{"formula": "2H-MoS2 (P63/mmc) with I on 2.08% of the S sites (7.7×10²⁰ cm⁻³)", "case": "bulk layered crystal, periodic array of neutral dopants, at the undoped r2SCAN+rVV10 lattice, no spin-orbit coupling", "xc": "TASK on r2SCAN+rVV10 geometries", "remark": "not checked against measurements; its carriers are neither clearly free nor bound", "energy of the conduction valley at K relative to the valley between Γ and K (undoped host) [eV]": -0.072}
{"formula": "Ti-doped 2H-MoS2 (P63/mmc) with 2% of Mo sites substituted (3.7×10²⁰ cm⁻³)", "case": "bulk layered crystal, periodic array of neutral dopants, at the undoped r2SCAN+rVV10 lattice, no spin-orbit coupling", "xc": "TASK on r2SCAN+rVV10 geometries", "remark": "not checked against measurements; its carriers just fill a band of the ordered array, and might be free in a random alloy", "energy of the conduction valley at K relative to the valley between Γ and K (undoped host) [eV]": -0.072, "change on doping in the energy of the conduction valley at K relative to the valley between Γ and K [eV]": 0.003}